DFT results

Crystal	Symmetry	Case	Method	Remark	Result
CrN3NbW	P3m1, #156	-	PET-OMat-S (machine-learned potential)	not the ground state; without LO-TO splitting	maximum zone-center phonon frequency (no LO-TO splitting) 627 cm-1
CuGaGe	F-43m, #216	-	HSE	-	density of states within about 0.2 eV of the Fermi energy 0.281 states/eV per atom; average vF 12.84 10⁵ m/s; isotropic shear modulus μ (Hill approximation) 25.56 GPa; aggregate Young's modulus Y (VRH) 69.79 GPa; elastic constant C11 109.1 GPa; elastic constant C12 74.66 GPa
Ag2O4SiZn	Pc, #7	uniaxial [001] strain of -0.5%	SG4	-	calculated bandgap 0.56 eV
Ca4FeN2NiPt2	I4/mmm, #139	-	EV93	-	density of states within about 0.2 eV of the Fermi energy 0.332 states/eV per atom; spin polarization near the Fermi level 20.63 %; highest spin moment of any atom 2.166 μB
HgZn4S4Te	R3m	-	optB88-vdW	doubtful: it includes the strain energy of another functional's geometry	formation energy -0.64 eV per atom
Sb2SiTe4	R-3m, #166	-	rev-vdW-DF2	without LO-TO splitting	maximum zone-center phonon frequency (no LO-TO splitting) 220 cm-1
Pb4Se2STe	Cmmm	-	SevenNet-l3i5 (machine-learned potential)	without LO-TO splitting	maximum zone-center phonon frequency (no LO-TO splitting) 158 cm-1
I2Sr	P-62m, #189	constrained to the BaI2 lattice	r²SCAN	without LO-TO splitting	maximum zone-center phonon frequency (no LO-TO splitting) 94 cm-1
ordered In0.75Al0.25Sb0.25As0.75	Pmm2, #25	pressure: 2 GPa	GGA-PBEsol	without LO-TO splitting	maximum zone-center phonon frequency (no LO-TO splitting) 340 cm-1
CaS4Se2Zn5	P3m1, #156	-	MACE-MPA-0+D3(BJ) (machine-learned potential)	-	formation energy -0.92 eV per atom
B4Ta2V	Immm, #71	-	PET-OMAD-S (machine-learned potential)	-	formation energy -0.81 eV per atom
InMnV	I4mm, #107	-	MACE-MPA-0 (machine-learned potential)	-	average volume per atom 15.2 Å3/atom
Li4BaAs2	R-3m	-	r²SCAN	-	average volume per atom 20.5 Å3/atom
Cu2HgSe2SiTe2	C2, #5	-	HSE	-	electron effective mass m* 0.10 mₑ
C4CsN3	P-1, #2	-	r²SCAN	doubtful: two programs disagree under PBEsol	unit-cell parameter a 4.461 Å; average distance between Cs and its 7 nearest neighbours 3.248 Å
Ba2Ge4Pt2SbSn	Amm2, #38	-	HSE	-	average volume per atom 23.4 Å3/atom
BGaNbTa	Cm, #8	-	r²SCAN	-	calculated bandgap 0.00 eV
K2MgS4Sn	I-42m, #121	-	DD-PBE0	-	calculated bandgap 4.26 eV
Cs2MoO2S2	C2/c, #15	(001) in-plane biaxial strain of -1.2%	vdW-DF	-	elastic strain energy 1.076 meV/atom; mean in-plane stress σ∥ (positive = tensile) -0.493 GPa
AlCu3	Pmmm, #47	-	r²SCAN	-	average volume per atom 12.1 Å3/atom
HfMgPd2	Fm-3m, #225	(111) in-plane biaxial strain of +1%	r²SCAN-L	-	density of states within about 0.2 eV of the Fermi energy 0.587 states/eV per atom; average vF 5.988 10⁵ m/s; elastic strain energy 2.038 meV/atom; mean in-plane stress σ∥ (positive = tensile) 2.013 GPa
Hg5BeSe2Te4	P3m1	-	vdW-DF-cx	doubtful: it includes the strain energy of another functional's geometry	formation energy -0.09 eV per atom
S2SeSn3Te3	R3, #146	-	rVV10	-	density of states within about 0.2 eV of the Fermi energy 0.461 states/eV per atom; isotropic shear modulus μ (Hill approximation) 7.56 GPa; aggregate Young's modulus Y (VRH) 20.89 GPa; elastic constant C11 53.66 GPa; elastic constant C12 29.47 GPa; elastic constant C13 24.13 GPa
CrMn2Si	Fm-3m	-	r²SCAN	-	average volume per atom 10.7 Å3/atom
CMgTa2	R3m, #160	-	RPA@r²SCAN	-	formation energy -0.34 eV per atom
ordered Ga0.8Al0.2P	I-4m2, #119	-	TASK	doubtful	electron effective mass m* 0.32 mₑ
AgAl8CuW2	P312, #149	-	GGA-PBEsol	-	density of states within about 0.4 eV of the Fermi energy 0.500 states/eV per atom
MgTa2O6	P42/mnm	+1.6% uniaxial strain along [110], other dimensions held	r²SCAN	-	elastic strain energy 3.610 meV/atom; σ (uniaxial, tension positive) 6.219 GPa
AgCuO10S4	P-1, #2	-	MACE-MPA-0+D3(BJ) (machine-learned potential)	without LO-TO splitting	maximum zone-center phonon frequency (no LO-TO splitting) 961 cm-1
TaPt2Se2S3Te	Cm	-	r²SCAN+D3(BJ)	-	average volume per atom 21.3 Å3/atom
Ir5Pt3	P4/mmm, #123	pressure: 7.5 GPa	PET-MAD-S 1.6 (machine-learned potential)	without LO-TO splitting	maximum zone-center phonon frequency (no LO-TO splitting) 215 cm-1
S2SnSr	P4/mmm, #123	-	PET-OMAD-S (machine-learned potential)	-	isotropic shear modulus μ (Hill approximation) 27.57 GPa; aggregate Young's modulus Y (VRH) 70.20 GPa; elastic constant C11 87.35 GPa; elastic constant C12 50.95 GPa; elastic constant C13 14.94 GPa; elastic constant C33 128.4 GPa